Computed values

Pt2SSe3 (space group C2/m) | optB88-vdW (remark: doubtful: it relaxed to a cell whose proportions differ from the given one's by over 8%) | volume per atom 21 Å^3/atom